Calculated properties

An O atom (neighbours Zn at 1.84 Å (which has 3 O), Zn at 1.89 Å (4 O), Zn at 1.94 Å (4 O); 2.89 Å from the defect) at an O vacancy (charge 0; the missing O was bonded to 1 Ga and 2 Zn; nearest metals Ga at 1.6 Å, Zn at 1.7 Å, Zn at 2.4 Å, Zn at 2.8 Å and Zn at 2.8 Å) in amorphous Ga-Zn oxide (Ga:Zn = 1:5) was studied in r2SCAN with half a core hole (remark: such values missed their lab check; a learned potential made the glass), where its O K-edge absorption onset shift relative to the same atom without the defect equals -0.47 eV and its O K-edge XAS centroid shift vs. the same atom in the defect-free structure equals -0.08 eV.
A Cl atom (in Cl3Si; bonded to Si, and to Pd of the surface) of reacted Si2Cl6 (split into Cl3Si (on Pd), 2 × Cl (on Pd) and ClSi (on Pd)) on pristine Pd(111) (θ = 0.95 nm⁻²) was studied in PBEsol ΔSCF on r2SCAN+rVV10 geometries (remark: not checked against measurements; other products may be lower), where its Cl 2p3/2 BE shift (after adding the work function of the surface without adsorbates, reference: Cl attached to Si in Si2Cl6 vapor) equals -2.79 eV.
Within RPBE//rev-vdW-DF2, the surface reaction CH3OH_ads → CH3O_ads + H_ads on Mo(321) with 6.3 × 10¹⁴ cm⁻² of preadsorbed Br (simulation cell of 1.11 nm² in the surface plane) is found to have a reaction barrier measured from the adsorbed reactant of 0.47 eV, a reverse activation barrier from the separately adsorbed products of 1.73 eV and a transition-state destabilisation relative to the clean surface, both energies referenced to the gas (positive = less stable) of 0.56 eV.
Within r²SCAN, a free-standing 0.42 nm diameter [100] nanowire of Nb3Al (triniobium aluminide) (Pm-3n) (modeled as a periodic AlNb3 cell of 4 atoms) (remark: another spin state competes) is found to have a N(E_F) (with broadening, E_F within the gap) of 0.0012 states/(eV atom).
Within PBEsol ΔSCF on r2SCAN+rVV10 geometries, a C atom (in C2H7Si; bonded to 3 H and Si; one of 2 alike) of reacted SiHMe3 (split into C2H7Si (on N) and CH3 (on Ga)) on clean (10-10)-oriented GaN surface (θ = 1.01 nm⁻²) (remark: its lab check passed, but had no case like this; other products may be lower) is found to have a C 1s core-level binding energy (CLBE, from the surface's pre-adsorption vacuum level, aligned to one measured peak) of 289.33 eV.
the previously adsorbate-free (100) face of MgO loaded with 11.4 HBr per square nanometer (lateral cell area of 1.41 nm²) was studied in r2SCAN+rVV10 (remark: a rebuilt layer, which a real surface needn't reach), where its mean Bader charge on the unmodified surface, lifted Mg bonded to 5 added Br equals 1.74 e and its mean q_Bader(Mg) after modification, lifted surface Mg bonded to 5 added Br atoms equals 1.71 e.
Within rev-vdW-DF2, Si2H6* → SiH3SiH2* + H* over Si-terminated tetragonal MoSi2(112) in the presence of 4.0 PF3 per nm² (simulation cell of 1.24 nm² in the surface plane) (remark: this method missed its lab check on clean surfaces' barriers; the layer has a lower arrangement that the search missed; the surface itself rearranges; counts from the reactant's rearranged layer; the top may be too high, as its layer is in a higher form than the reactant's; the search may have missed a lower arrangement of the layer) is found to have an apparent activation energy relative to the gas-phase reactant of -0.01 eV.
Zn2SnO4 (P4122) with Ta on 12.5% of the Zn sites (3.1×10²¹ cm⁻³) (periodic array of neutral dopants, site beside 6 O, at the undoped r2SCAN lattice, site symmetry 1, no spin-orbit coupling) was studied in TASK on r2SCAN geometries (remark: not checked against measurements; its carriers are neither clearly free nor bound), where its mean energy of the lowest Ta d majority-channel level in the conduction band above the VB edge equals 3.46 eV, its bottom of the lowest majority-spin Ta d level in the conduction band, above the valence band edge equals 3.34 eV, its top of the lowest Ta d level in the majority-spin channel of the conduction band above the valence band maximum equals 3.57 eV, its lowest majority-spin Ta d-level occupancy in the CB equals 100 % and its Ta contribution to the lowest Ta d level in the conduction band, majority-spin channel equals 73 %.
Hafnium-site iron (Fe_Hf) in ordered Hf0.5Zr0.5O2 (Pc) (spin magnetic moments of 4 and 5 μB in charge states +2 and +1, respectively, metastable in charge state +1) was studied in r²SCAN (remark: the same atoms are lower as another defect; a lower electronic state was found; from an extrapolated curve; such barriers missed their lab check, and real ones can be far lower), where its classical electron-capture energy barrier from the crossing of the configuration-coordinate curves, initial charge +2 equals 2.31 eV and its Marcus barrier for conduction-band electron capture by the +2 charge state equals 1.96 eV.
Within GGA-PBEsol, Mo impurity at the coincidence-matched Ir(111)/Ta(110) (bcc) heterointerface (one impurity atom per 0.77 nm², near-coincidence match of 6:5 surface cells, in-plane rotation 19.5°, misfit accommodated by straining the tantalum 0.8% and -1.3%) (remark: not checked against measurements; an idealized interface, with no sites tried inside the Ta) is found to have a ΔE_seg for the most stable segregation site, bulk Ir substitutional reference (negative = attractive) of 0.10 eV.
A surface In atom (bonded to 3 P, and to C of the adsorbate; level with the adsorbate-free surface's top heavy atom) beside the adsorbed product of the step ZnEt2 → ZnEt* + Et* on clean (110)-oriented InP surface (θ = 0.68 nm⁻²) was studied in HSE06 ΔSCF on r2SCAN+rVV10 geometries (remark: its lab check passed, but had no case like this; the product may have lower forms), where its In 3d5/2 BE shift from the substrate signal equals -0.33 eV.
C_i migration in zincblende gallium phosphide (F-43m) (path: the lowest for long-range travel, charge +2) was studied in r²SCAN (remark: not checked against measurements), where its ΔP_min, lowest principal value of the transition-state elastic dipole tensor less the orientational average of the ground-state one (P > 0 for expansion) equals -4.9 eV, its second-largest eigenvalue of the migration dipole tensor P_sad − ⟨P_gs⟩, ground state averaged over its orientations, positive sign for dilation equals 2.3 eV and its max. principal value of the migration dipole tensor, transition state minus orientational average of the ground state (> 0 for expansion) equals 9.2 eV.
Within DD-r2SCAN, oxygen-site nitrogen (N_O) in monoclinic zirconia (3-fold Zr-coordinated O site, mean distance 2.09 Å, total magnetic moment 1 μB for q = +2 and 0 μB for q = +1, metastable configuration for q = +1) (remark: it has rearranged away from the named sites; one charge is never the lowest (negative U); such values missed their lab check) is found to have an energy released on relaxing charge state +2 from the equilibrium geometry of charge state +1 to its own of 1.76 eV, a Huang–Rhys factor S for relaxation in charge state +2 from the geometry of charge state +1 of 59, a ħω_eff, charge state q = +2, along the +2/+1 configuration coordinate of 27 meV, an energy released on relaxing charge state +1 from the equilibrium geometry of charge state +2 to its own of 1.32 eV, a Huang–Rhys factor S for relaxation in charge state +1 from the geometry of charge state +2 of 38 and a ħω_eff, charge state q = +1, along the +2/+1 configuration coordinate of 30 meV.
Within CCSD(T) with measured sublimation enthalpies and rev-vdW-DF2's formation energy of the solid, the reaction 5 MoH2Cp2(g) + 3/2 Si2H6(g) → Mo5Si3(s) + 10 CpH(g) + 9/2 H2(g) is found to have a ΔH_rxn(298 K) of -4.43 eV.
Within DD-RSH-CAM, Al on La's site in hexagonal La2O3 (P-3m1) is found to have a nearest-neighbor Al-O distance (charge state -1) of 1.77 Å and an off-center displacement of Al (charge state -1) of 0.87 Å.
A Ga atom (neighbours O at 1.82, 1.82, 1.85, 2.10 and 2.19 Å; nearest metal Ga at 2.94 Å; 2.52 Å from the defect) at interstitial H (charge +1; as a hydroxyl; nearest metals Ga at 2.5 Å, Ga at 2.5 Å, Ga at 2.6 Å, Ga at 2.8 Å and Ga at 2.8 Å) in amorphous Ga2O3 was studied in HSE06 ΔSCF on r2SCAN geometries (remark: not checked against measurements; a learned potential made the glass; without the cell's charged background, about 0.2 eV higher per unit of positive charge), where its Ga 2p core-level binding energy shift relative to the Ga average in the defect-free film equals 0.13 eV.
the gas-phase ion-pair formation e⁻ + Ta(NtBu)(NMe2) → Ta(NtBu)⁻ + NMe2⁺ (rearranged) + e⁻ was studied in ωB97M-V//ωB97X-D3(BJ) (remark: not checked against measurements), where its thermodynamic threshold (T = 0 K) equals 9.01 eV.
the aqueous-phase H3O⁺-promoted hydrolysis of the Si–O linkage in Si(OH)2F-OH (3 additional explicit water molecules, 1 M etchant, associative mechanism) was studied in ωB97M-V/C-PCM//B3LYP-D4 (remark: this method missed its lab check; in ωB97M-V/SMD it lies below a neighboring minimum, so is no barrier from that side; probably too high, as the hydronium must stay beside the bond), where its activation free energy from the separated reactants to the first transition state (Si–O bond formation) at 25 °C equals 65.7 kJ mol⁻¹, its TS2 free energy referenced to the free reactants (H-transfer step, T = 25 °C) equals 65.8 kJ mol⁻¹ and its ΔG‡ for H transfer via TS3 measured from the separated reactants at 25 °C equals 66.6 kJ mol⁻¹.
Within PBEsol ΔSCF on r2SCAN+rVV10 geometries, a W atom (in C12H30N4W; bonded to 4 N, and to N of the surface) of reacted W(NtBu)2(NMe2)2 (split into C10H24N3W (on N and Ta) and C2H6N (on Ta)) on TaN(100) (cubic, clean, distorted) (θ = 0.65 nm⁻²) (remark: not checked against measurements; the thin slab distorts; the surface is metastable, as it has a lower form; the slab is probably too thin, so it may be 0.4 eV off; other products may be lower; less sure for a transition metal in a compound) is found to have a core-level W 4f7/2 binding-energy shift (relative to W bonded to 4 N in gaseous W(NtBu)2(NMe2)2, after adding the adsorbate-free surface's work function) of -1.97 eV.
Sn-O bond breaking by acid hydrolysis (H3O⁺, aqueous) in the Sn(OH)3-OSn(OH)3 cluster model of SnO2 (microsolvated by 6 additional H2O, c(etchant) = 1 mol/L, bond hydrolysis) was studied in r2SCAN-D4/SMD//B3LYP-D4 (remark: this method missed its lab check; the metal has fewer neighbors than in many solids, so may react far more easily than its film; the metal may hold too few waters; ωB97M-V's barriers on metals are below measured ones; forms with a further bridge, which can be much lower, were left out), where its ΔG‡ at 25 °C (maximum rise in G from the reactants or any prior minimum) equals 50.4 kJ mol⁻¹ and its decadic logarithm of the Eyring–Polanyi rate per bond in s⁻¹ at 25 °C with etchant at 1 mol dm⁻³ equals 4.0.
Within HSE, an O vacancy with added OH near the interface of SiO2 on Si0.75Ge0.25(001) strained to Si (in the Si0.75Ge0.25, 0.3 Å away from interface 1) (remark: one site in one model; one charge is only metastable; a lower structure may be missing; this method missed its lab check) is found to have an E(+1/-1) − E_V, with E_V of Si0.75Ge0.25 of 1.09 eV.
Within r2SCAN+rVV10//rev-vdW-DF2, the elementary step SiH3N(CH3)2* → SiH2N(CH3)2* + H* on TaSi2(10-12) (Si termination) with CH3O pre-adsorbed at 7.9 per nm² (simulation cell of 1.53 nm² in the surface plane) (remark: the same calculation in rev-vdW-DF2 missed its lab check on clean surfaces' barriers; the layer has a lower arrangement that the search missed; the surface itself rearranges; counts from the reactant's rearranged layer; the top may be too high, as its layer is in a higher form than the reactant's; the search may have missed a lower arrangement of the layer; may include a further rebuilding of the surface; it binds differently on the clean surface) is found to have a transition-state destabilisation relative to the clean surface, both energies referenced to the gas (positive = less stable) of 2.11 eV.
Within one-shot HSE06 on r2SCAN+rVV10 orbitals and geometries, a t-Hf0.5Zr0.5O2 (101) slab in vacuum (P42/nmc, 6 cation layers) (indexed on a 3.6 × 3.6 × 5.2 Å cell, Hf and Zr in alternate planes, bare, doped with 1 Ta for Hf and 1 N for O per 45 Å² cell, dopants in the middle layers) (remark: not checked against measurements; the doped film is only metastable) is found to have a Ta solution energy with monoclinic TaON as source and monoclinic HfO2 as sink of 0.543 eV per Ta.
Within rev-vdW-DF2, F migration (inward) at PtSi(011) (Si termination) (lattice parameters ordered b < a < c, most weakly bound atom from the F adlayer of 5.1 atoms nm⁻² (4 per cell), remaining adatoms untouched on the surface, moving from its lowest-energy site at 0–2.37 Å depth to its lowest-energy site at 2.37–4.73 Å depth) (remark: not checked against measurements) is found to have a ZPE-uncorrected overall barrier of 1.85 eV, a ΔZPE‡ of -0.01 eV and a pre-exp. factor (300 °C) of 4e+12 s⁻¹.
Within r²SCAN, an extra Mg atom in hydrogenated amorphous carbon (a-C:H) with 36% H (charge 0, mean over cells' lowest sites) (remark: this method missed its lab check; the glass is a bond-switching model) is found to have a separation of the magnesium atom from its closest neighbor of 1.93 Å.
Within rev-vdW-DF2, a 6-atom niobium cluster supported on bare β-Si3N4(0001) (most stable cluster geometry obtained, surface reaction not included) (remark: the same calculation in r2SCAN+rVV10 missed its lab check; an atom lies within the surface; the program warned about an electronic state; the surface is metastable, as it has a lower form) is found to have an E_b/n relative to isolated gas-phase atoms (positive = bound) of 6.93 eV.
Within r²SCAN, a free-standing 0.49 nm thick (100) film of PtAl2 (platinum dialuminide) (Fm-3m) (conduction along [001] at 300 K, 3 layers of atoms, each face ending in aluminum) (remark: not checked against measurements) is found to have a ballistic conductance per unit width of 4.63 G₀/nm, a Sharvin conductance per unit area of 0.730 ×10¹⁵ S/m², a (G_bal/A)/(G_bal/A)_bulk of 0.793 and a fraction of bulk conductivity at the same constant scattering time of 0.732.
Experiment gives W (Im-3m) a mean surface energy of 2.9 J/m² (crystal-vapour). Within LDA on rescaled PBEsol geometries, the (301) surface plane of W (tungsten) (Im-3m) (miscut from (100), without reconstruction) (remark: not checked against measurements) is found to have a γ_surf of 4.2 J/m2.
Within r2SCAN+rVV10, the reaction Al-O + H2 → Al-H + H-O of one molecule with one Al-O bond in Al3O3N (amorphous) (one site selected as typical, initial bond length 1.79 Å, attacked Al linked to 2 O and 2 N, leaving-group O to 3 Al at 119° and 139° to the bond being broken) (remark: a learned potential made the glass; other bonds change too; rough, as the saddle's unstable mode wasn't resolved; the attacked bond doesn't fully break) is found to have a zero-point energy (ZPE) contribution to the transition state energy, referenced to the isolated molecule and the empty glass of 0.21 eV.
Within r2SCAN-D4/SMD//B3LYP-D4, Si–Ge bond oxidation in Si(OH)3-Ge(GeH3)3 (SiGe model cluster) by aqueous HO2⁻ (microsolvated by 3 additional H2O, c(etchant) = 1 mol/L, oxidation in multiple steps) (remark: this method missed its lab check; a structure keeps a stray imaginary mode) is found to have a Gibbs free energy of association of the separated reactants into the reactant complex at 25 °C of -23.6 kJ mol⁻¹.
Within r2SCAN+rVV10, anion-substituted t-phase HfO2 (P42/nmc) with 3.12% N and 3.12% F on anion sites (no applied stress or strain, modeled with a Hf32O60N2F2 cell) (remark: this method missed its lab check; the tetragonal cell is distorted, and is tetragonal only on average) is found to have a ΔE vs. Pca2_1 of 67.1 meV per formula unit.
Within LAK on r2SCAN geometries, a Zn atom (bonded to 4 O; 2.60 Å from the defect) at interstitial H (charge -1; as a hydroxyl; nearest metals Zn at 2.5 Å, Zn at 2.6 Å, Ga at 2.6 Å, Zn at 2.7 Å and Zn at 3.0 Å) in non-crystalline In–Ga–Zn oxide with [In]:[Ga]:[Zn] = 5:1:6 (remark: such values missed their lab check; a learned potential made the glass; it may ionize in a larger cell; metals trap two of the electrons, and in HSE06 such forms are almost never as stable as charge +1; includes a lasting rearrangement of the glass) is found to have a ⁶⁷Zn quadrupolar coupling constant C_Q of 19.7 MHz.